Task: estimate the r2SCAN meta-GGA result for intermetallic NiW (space group Pm-3m, #221) (constrained to the NiMn lattice).
Answer: density of states N(E) averaged over approximately E<sub>F</sub> ± 0.2 eV 1.232 states/eV per atom, mean Fermi velocity ⟨v<sub>F</sub>⟩ 3.486 10⁵ m/s and maximum local spin moment 0.045 μ_B

Q: What does HSE06 hybrid DFT give for intermetallic Ag<sub>4</sub>Sn (space group R-3m, #166)?
A: The density of states N(E) averaged over approximately E<sub>F</sub> ± 0.2 eV is 0.204 states/eV per atom.

Q: What does r2SCAN meta-GGA give for Sr2TiOsO6 (space group Fm-3m)?
A: The computed band-gap energy is 0.00 eV.

Task: estimate the r2SCAN meta-GGA result for Rh<sub>4</sub>LiGaGe<sub>2</sub> (rhodium lithium gallium germanide) (space group P4/mmm, #123) (constrained to the Co<sub>4</sub>LiGaGe<sub>2</sub> lattice).
Answer: mean nearest-neighbour (NN) spacing 2.434 Å and average Rh-site bond length (8 nearest neighbors) 2.437 Å